{"compound": "clean Mo(110) surface", "system": "surface Mo atom (bonded to H and 10 Mo; level with the adsorbate-free surface's top heavy atom; one of 2 alike) beside the adsorbed product of the step SiHMe3 → SiMe3* + H*, adsorbed at a surface density of 0.89 × 10¹⁴ per cm²", "method": "r²SCAN+rVV10", "remark": "the product may have lower forms", "Mo–H bond length [Å]": 1.90, "minimum Mo–Mo bond length [Å]": 2.65, "max. Mo-Mo bond distance [Å]": 3.15}